First-principles data

| crystal | space group | theory | energy of formation [eV per atom] |
|---|---|---|---|
| CsNaS | No. 129 | r2SCAN+rVV10 | -1.3 |